First-principles data

cubic ScPd<sub>3</sub>(100)/rhombohedral NaLuS<sub>2</sub>(10-14) stack | r2SCAN+rVV10 | closest atomic contact across the interface 2.56 Å | interface dipole potential 0.774 eV
tetragonal Nb<sub>5</sub>Se<sub>4</sub>(100)/cubic ZnSe(110) stack | r2SCAN+rVV10 | closest atomic contact across the interface 2.61 Å | interface dipole potential -0.203 eV
cubic Al(110)/rhombohedral NaInSe<sub>2</sub>(10-14) stack | r2SCAN+rVV10 | closest atomic contact across the interface 2.48 Å | interface dipole potential 0.0641 eV
cubic Nb(110)/rhombohedral CuInO<sub>2</sub>(01-12) stack | r2SCAN+rVV10 | closest atomic contact across the interface 1.99 Å | interface dipole potential 0.627 eV